Sn3C6Si [R3m] by PET-OMAD-S (machine-learned potential) → ΔHf 1.36 eV per atom